Simulation summary

| Formula | Case | Functional | Remark | Result |
|---|---|---|---|---|
| gaseous Ti(OOH)I3 | - | ωB97X-D3(BJ) | - | permanent dipole moment 1.99 D |
| Ir(111) with 1.0×10¹⁴ O/cm² on its terrace | etch step *Ir + *O → IrO(g) (the Ir is an adatom, and takes O from the terrace), 1.02 nm² slab cell | RPBE//r²SCAN+rVV10 | not checked against measurements; a higher saddle may lie on the way; its electronic state is in doubt | energy barrier 0.56 eV; ETS − E_products(ads) 0.71 eV |
| cuprostibite (dicopper antimonide) | r2SCAN-relaxed structure | r²SCAN + Boltzmann transport with a constant mean free path | not checked against measurements | orbital contribution to the transverse MR ratio (3-axis avg., B·λ = 100 T·nm) 1.1 %; orbital contribution to the transverse MR ratio (3-axis avg., B·λ = 1000 T·nm) 32 %; longitudinal orbital magnetoresistance Δρ/ρ at Bℓ = 100 T nm, averaged over three axes 0.45 %; longitudinal orbital magnetoresistance Δρ/ρ at Bℓ = 1000 T nm, averaged over three axes 12 % |
| gaseous ZrCp(NMe2)⁺ | doublet, rearranged, cation of: (cyclopentadienyl)(dimethylamido)zirconium | ωB97X-D3(BJ) | - | zero-point vibrational energy 4.565 eV |
| dangling bond of C3≡Si• type near the SiO2 interface with both polar faces of 4H-SiC (model 3) | 0.6 Å into the 4H-SiC from interface 1, the Si face, (0001), of 4H-SiC against SiO2, total charge 0, reaction: Si-H → bare Si + H in a nearby bond | HISS + transition-state theory with a kT/h prefactor | one path at one site in one model; the bonds that change differ from those named; the same calculation in HSE06 missed its lab check | log₁₀ of the forward reaction rate (s⁻¹) including zero-point energy at 125 °C -44.0; log₁₀ of the forward reaction rate (s⁻¹) including zero-point energy at 400 °C -20.5; log10 of the reverse-reaction rate per second with zero-point vibrational energy correction, 125 °C 9.8; log10 of the reverse-reaction rate per second with zero-point vibrational energy correction, 400 °C 11.3 |
| neutral He atom interacting with a neutral Ir atom in vacuum | classical trajectories on the repulsive branch of the lowest potential curve found, at the stated c.m. energy | scalar-relativistic PBE0 | not checked against measurements | transport cross section at 100 eV 1.67 Å²; transport cross section at 300 eV 0.906 Å²; transport cross section at 1000 eV 0.398 Å²; transport cross section at 3000 eV 0.160 Å² |
| gaseous Ir(hfac)(chd) | chd: 1,3-cyclohexadiene, hfac: hexafluoroacetylacetonato | PBE0-D3(BJ) | - | total dipole moment 2.72 D; E_HOMO -6.52 eV; calculated ΔE_HOMO-LUMO 3.91 eV; E_ZPE 508.4 kJ mol⁻¹; standard molar entropy at 298 K 581 J/(mol K); harmonic ν̃ of the most intense IR band 1238 cm^-1 |
| metathesis reaction ZrF4 + AlCl3 → ZrClF3 + AlCl2F in the gas phase | - | ωB97X-D3(BJ) | - | Zr–F bond distance (reacting bond, first reactant) 1.90 angstrom; Zr–F Mayer bond order in the first reactant (reacting bond) 0.92; first reactant's Hirshfeld charge on zirconium 1.06 e; second reactant's reacting Al–Cl bond length 2.07 angstrom; Mayer bond order of the reacting Al-Cl bond in the second reactant 1.27; aluminum partial charge in reactant 2 (Hirshfeld scheme) 0.54 e |
| melt-quenched amorphous InGaZnO4 (quench rate 270 K/ps) | O atom (bonded to 2 Ga and 1 Zn; 3.11 Å from the defect) at an O vacancy (charge 0; the missing O was bonded to 2 Ga and 1 Zn; nearest metals Zn at 1.6 Å, Ga at 1.8 Å, Ga at 1.8 Å, Zn at 3.2 Å and In at 3.4 Å) | HSE06 on r²SCAN geometries | such values missed their lab check; a learned potential made the glass | electric quadrupole coupling constant C_Q of the O-17 nucleus 4.90 MHz |
| electron-induced heterolytic cleavage WCl4 → WCl3⁺ + Cl⁻ in the gas phase | - | CCSD(T)//ωB97X-D3(BJ) | not checked against measurements; a ground state's spin is unsure | thermodynamic threshold energy at 0 K 8.47 eV |
| Si-doped tetragonal Hf0.5Zr0.5O2 (P42/nmc) with 12.5% of the cation sites substituted | relaxed lattice parameters and positions (zero stress), one Hf14Zr14Si4O64 SQS, no configurational averaging | r²SCAN+rVV10 | this method missed its lab check; the tetragonal cell is distorted, and is tetragonal only on average | energy relative to the antipolar Pbca phase -133.2 meV per formula unit |
| fragmentation of adsorbed RuCl(CO) into RuCl and CO adspecies on Al-terminated RuAl(100) | - | RPBE//rev-vdW-DF2 | - | activation energy from the adsorbed reactant 1.66 eV |